First-principles data

| crystal | symmetry | case | theory | remark | result |
|---|---|---|---|---|---|
| the reaction ZnF2* → ZnF* + F* on W(110) | - | - | optB88-vdW//rev-vdW-DF2 | this method puts whole depositions too far uphill; an adsorbate has partly split | reaction energy with each species adsorbed separately -0.23 eV |
| alpha-aluminium oxide | R-3c, no. 167 | Al vacancy adjacent to an interstitial H atom, charge 0, spin 1, about C1 symmetry, nucleus: O with 4 Al at 1.86 to 2.05 Å, 4.7 Å from the atom with the most spin | HSE06 | the ground state is unsure | p-orbital spin population in the atom's PAW sphere 0.123 electrons |
| polar orthorhombic (Pca21) HfO2 with Ce on 12.5% of the cation sites | - | stress-free, one quasi-random Hf28Ce4O64 cell, uniform polarization reversal with oxygen crossing the cation planes, through Pbcm | r2SCAN+rVV10 | - | mean anion displacement relative to the cations 0.739 Å; average dynamical charge per anion along the switching path -2.05 e |
| amorphous In-Ga-Zn-O (In:Ga:Zn = 2:2:1) | - | O atom (bonded to 2 In and 1 Ga; 3.60 Å from the defect) at interstitial H (charge -1; as a hydroxyl; nearest metals Ga at 2.3 Å, In at 2.6 Å, In at 2.7 Å, Ga at 2.7 Å and In at 2.9 Å) | LAK on r2SCAN geometries | such values missed their lab check; a learned potential made the glass; the structure isn't a minimum in HSE06; metals trap two of the electrons, and in HSE06 such forms are almost never as stable as charge +1; the sign means little, as η is near 1 | NQCC C_Q for ¹⁷O 2.67 MHz |
| the gas-phase ion-pair formation e⁻ + SiCl2(NMe3) → SiCl2⁻ + NMe3⁺ + e⁻ | - | - | r2SCAN-D4//ωB97X-D3(BJ) | not checked against measurements | 0 K thermochemical threshold energy 7.30 eV |
| (0001) surface of β-Si3N4 with NH2 and NH coverages of 6.0 and 6.0 nm⁻² | - | Cl atom (in ClH3NSi; bonded to Si) of the adsorbed product of the step N-SiHCl2* + NH3 → N-SiHCl(NH2)* + HCl (earlier: SiHCl3 binds at N-H and loses Cl as HCl), θ = 0.67 nm⁻² | HSE06 ΔSCF on r2SCAN+rVV10 geometries | its lab check passed, but had no case like this; the product may have lower forms | BE(Cl 2p3/2) relative to E_vac of the surface prior to adsorption (single-line experimental calibration) 204.02 eV |
| bare CoSi2(111), ending in a Si-Co-Si trilayer | - | C atom (in C2CoNO3; bonded to O and Co; one of 2 alike) of reacted Co(CO)3(NO) (split into C2CoNO3 (on Co and Si) and CO (on Co)), coverage 0.91 per nm² | r2SCAN+rVV10 | other products may be lower | r(C-O) 1.14 Å; r(C-Co) 1.76 Å; vertical distance above the highest heavy atom of the adsorbate-free surface 2.5 Å |
| CH3F on Cu(111) | - | - | rev-vdW-DF2 | - | change in zero-point vibrational energy (ZPVE) upon adsorption 0.02 eV; q_Bader(ads) -0.04 e; adsorption-induced work function shift Δφ for a surface area of 0.9 nm² per adsorbate -0.50 eV; wavenumber of the stiffest harmonic adsorbate mode 3037 cm^-1 |
| disordered RuO2/Ru(0001) with 3.8 OH nm⁻², a stand-in for ruthenium's native oxide | - | reaction Hf(NMe2)4 → C8H23HfN4* + H* (by C-H scission; Hf(NMe2)4 = tetrakis(dimethylamido)hafnium) at a full inhibitor layer of aniline (bound by aniline + OH* → C6H6N* + H2O; 3.8 per nm²), less one molecule per cell,, cell footprint 1.57 nm², gas pressure set to 10 Pa | transition-state theory on r2SCAN+rVV10 | not checked against measurements; its electronic state is in doubt; one patch of a glass that a learned potential made; with estimated vibrations | log10(ν / s⁻¹) of the reaction out of the adsorbed state at 250 °C 10.0; log10(k/s⁻¹) from the adsorbed state at 250 °C 3.3 |
| bare Mo(110) surface | - | reaction Hf(NMe2)4 → C8H23HfN4* + H* (by C-H scission; Hf(NMe2)4 = tetrakis(dimethylamido)hafnium) at a full inhibitor layer of (dimethylamino)trimethylsilane (bound by SiMe3(NMe2) → SiC5H14N* + ½ H2; 2.0 per nm²), cell footprint 1.54 nm², gas pressure set to 10 Pa | transition-state theory on r2SCAN+rVV10 | not checked against measurements; an unconfirmed saddle; assumes that the H is carried off; the inhibitors move aside, over an unknown barrier; with estimated vibrations | base-10 logarithm of the per-site net rate in s⁻¹ at 150 °C, assuming no competing reactions -9.8; base-10 logarithm of the per-site net rate in s⁻¹ at 250 °C, assuming no competing reactions -9.1; base-10 logarithm of the per-site net rate in s⁻¹ at 350 °C, assuming no competing reactions -8.6 |
| amorphous InZnO_x (In/Zn = 1/3) | - | O atom (bonded to 1 In and 3 Zn; 3.02 Å from the defect) at an O vacancy holding one H (charge +1; as H on metal; the missing O was bonded to 2 In and 2 Zn; nearest metals In at 2.1 Å, Zn at 2.2 Å, In at 2.5 Å, Zn at 2.7 Å and Zn at 2.7 Å) | HSE06 on r2SCAN geometries | such values missed their lab check; a learned potential made the glass | NQCC C_Q for ¹⁷O 1.13 MHz |
| amorphous SiO2 with 4.1 OH per nm² | - | reaction O-[C3H9Si]* + TaCl5 → O-TaCl4* + [C3H9Si]Cl at a full inhibitor layer of (dimethylamino)trimethylsilane (bound by SiMe3(NMe2) + H* → SiC3H9* + C2H7N; 2.8 per nm²), 1.45 nm² cell | rev-vdW-DF2//r2SCAN+rVV10 | not checked against measurements; one patch of a glass that a learned potential made; the slab has a lower form | reaction energy from the separated reactants to the adsorbed products 0.07 eV; reaction energy from the separated reactants to the separated products -0.42 eV |